First-principles data

Q: What does HSE06 on r²SCAN geometries give for a Ga atom (neighbours O at 1.97, 1.97, 2.00 and 2.16 Å; nearest metal Zn at 2.93 Å; 1.99 Å from the defect) with the most spin in its sphere at an O vacancy holding one H (charge 0; as H on metal; the missing O was bonded to 1 In, 1 Ga and 1 Zn; nearest metals Zn at 1.7 Å, Ga at 2.0 Å, In at 2.6 Å, Ga at 3.1 Å and Ga at 3.3 Å) in amorphous multicomponent oxide with In, Ga and Zn cations in a mole ratio of 1:2:1 (remark: not checked against measurements; a learned potential made the glass; it may ionize in a larger cell; this method's Ga and In couplings were 30 to 70% too small in two measured radicals; the isotropic part lacks core polarization; this form is never the stable one in HSE06)?
A: The isotropic ⁶⁹Ga hyperfine coupling is 3299 MHz, the principal ⁶⁹Ga hyperfine value (smallest in size) is 3235 MHz, the principal ⁶⁹Ga hyperfine value (middle in size) is 3236 MHz and the principal ⁶⁹Ga hyperfine value (largest in size) is 3426 MHz.

Task: estimate the DFT (r2SCAN) result for a Ga atom (neighbours O at 1.86, 1.86, 1.88, 2.09 and 2.14 Å; nearest metal Ga at 3.22 Å; 6.81 Å from the defect) at an O vacancy holding one H (charge 0; as H on metal; the missing O was bonded to 1 In and 2 Ga; nearest metals Ga at 1.7 Å, Ga at 1.7 Å, Zn at 2.9 Å, In at 3.4 Å and Zn at 3.5 Å) in amorphous InGaZnO4 (cooled at 270 K/ps) (remark: not checked against measurements; a learned potential made the glass; this method's Ga and In couplings were 30 to 70% too small in two measured radicals; the isotropic part lacks core polarization; this form is never the stable one in HSE06).
Answer: isotropic ⁶⁹Ga hyperfine coupling 53.3 MHz, principal ⁶⁹Ga hyperfine value (smallest in size) 51.3 MHz, principal ⁶⁹Ga hyperfine value (middle in size) 51.4 MHz and principal ⁶⁹Ga hyperfine value (largest in size) 57.1 MHz

Q: What does LAK on r²SCAN geometries give for a Ga atom (neighbours O at 1.89, 1.95, 2.04, 2.05, 2.08 and 2.22 Å; nearest metal Ga at 2.89 Å; 6.03 Å from the defect) at an O vacancy holding one H (charge 0; as H on metal; the missing O was bonded to 2 In and 2 Zn; nearest metals Zn at 1.9 Å, In at 2.3 Å, In at 2.3 Å, Zn at 2.5 Å and Zn at 3.1 Å) in amorphous multicomponent oxide with In, Ga and Zn cations in a mole ratio of 3:1:1 (remark: not checked against measurements; a learned potential made the glass; it may ionize in a larger cell; the isotropic part lacks core polarization; this form is never the stable one in HSE06)?
A: The isotropic ⁶⁹Ga hyperfine coupling is 141 MHz, the principal ⁶⁹Ga hyperfine value (smallest in size) is 137 MHz, the principal ⁶⁹Ga hyperfine value (middle in size) is 138 MHz and the principal ⁶⁹Ga hyperfine value (largest in size) is 148 MHz.